{"compound": "BaPd2Bi2 intermetallic", "space_group": "No. 11", "system": "(013)-oriented surface", "method": "r2SCAN+rVV10", "surface energy [J/m2]": 0.82}
{"compound": "V2Re", "space_group": "P42/mnm", "method": "r²SCAN", "remark": "the magnetic order is undecided", "largest atomic moment [μB]": 0.08, "magnetisation [T]": 0.02, "size of the spin polarisation at Fermi level [%]": 1, "lead of parallel spins over the best other order [meV per magnetic atom]": 0.0}
{"compound": "U8PtSr7Ba16O48", "space_group": "No. 87", "method": "r²SCAN", "density [g/cm³]": 6.85, "energy above competing phases [meV/atom]": 41, "cohesive energy [eV/atom]": 6.12}
{"compound": "Cs4MgS3", "space_group": "P21", "method": "HSE06", "calculated least direct gap [eV]": 3.40, "calculated band gap with spin-orbit coupling [eV]": 3.35}